DFT results

We ran SevenNet-l3i5 (machine-learned potential) on CoNiSi4 (R-3m) (-1% biaxial strain in the (10-10) plane) and found that its strain energy per atom is 1.542 meV atom⁻¹ and its average in-plane stress (σ<sub>xx</sub> + σ<sub>yy</sub>)/2 (tensile > 0) is -1.903 GPa.

We ran r²SCAN on hcp Mg (P6<sub>3</sub>/mmc) and found that its ρλ along the c-axis is 9.662 10⁻¹⁶ Ω m².

When Ta2O5 (C2/m) (-1.5% biaxial strain in the (001) plane) is calculated with SevenNet-l3i5 (machine-learned potential), the strain energy per atom is 7.353 meV atom⁻¹ and the average in-plane stress (σ<sub>xx</sub> + σ<sub>yy</sub>)/2 (tensile > 0) is -5.713 GPa.

We ran GGA-PBEsol on Co<sub>2</sub>Si<sub>2</sub>Zr (I4/mmm) (under uniaxial strain of -1.5% in the [110] direction) and found that its cell volume per atom is 13 Å³/atom.

When Al<sub>2</sub>Ge<sub>2</sub>La (P-3m1) (under biaxial strain of +1.5% in the (0001) plane) is calculated with r²SCAN (remark: without LO-TO splitting), the top zone-centre optical mode is 279 cm-1.

When a sheet of RhO2 is calculated with GGA-PBEsol, the mean density of states in a window of roughly ±0.2 eV centred on E<sub>F</sub> is 0.951 states/eV per atom.

When ordered Mg<sub>0.5</sub>Zn<sub>0.5</sub>Se (P3m1) (under biaxial strain of +2.4% in the (0001) plane) is calculated with GW (G₀W₀@PBE), the computed E<sub>g</sub> is 2.4 eV.

When ordered Si<sub>0.5</sub>Ge<sub>0.5</sub> (P3m1) (under biaxial strain of -1% in the (10-10) plane) is calculated with GGA-PBEsol, the lowest optical phonon frequency at Γ (imaginary shown as negative) is 59.38 cm-1.

We ran PET-MAD-S 1.6 (machine-learned potential) on γ-CuTi-type AgTi (+1.5% [100] uniaxial strain, lateral dimensions fixed) (remark: without LO-TO splitting) and found that its top zone-centre optical mode is 302 cm-1.

When AlLiS<sub>2</sub> (R3m) is calculated with PET-OMat-S (machine-learned potential), the cell volume per atom is 20 Å³/atom.

We ran PET-OMAD-S (machine-learned potential) on Al7Ga2P3As6 (Cm) (-3% uniaxial strain along [100]) and found that its cell volume per atom is 22 Å³/atom.

When PtCoSi (F-43m) is calculated with GGA-PBEsol, the cell volume per atom is 14 Å³/atom.

We ran PBE+D3(BJ) on tetradymite-type Sb2SeTe2 (R-3m) (+1.5% shear strain between [11-20] and [0001]) and found that its avg. NN distance r<sub>NN</sub> is 2.982 angstrom, its minimum first-shell coordination distance d<sub>min</sub> of Te is 2.981 angstrom and its distance from Te to its farthest first-shell neighbor is 2.989 angstrom.

We ran PBE+U on Cr2O3F (Amm2) and found that its cell volume per atom is 11 Å³/atom.

We ran HSE06@PBE on I<sub>2</sub>MgO<sub>6</sub> (P3) (under biaxial strain of -0.8% in the (0001) plane) and found that its computed E<sub>g</sub> is 4.6 eV.

We ran PET-MAD-S 1.6 (machine-learned potential) on BiCa<sub>2</sub> (I4/mmm) and found that its C44 is 22.85 GPa, its polycrystalline Poisson's ratio ν (Hill average) is 0.184, its longitudinal sound velocity v<sub>l</sub> (polycrystalline) is 3.637 km s⁻¹, its polycrystalline shear wave velocity is 2.263 km s⁻¹ and its θ<sub>D</sub>^el is 231.8 K.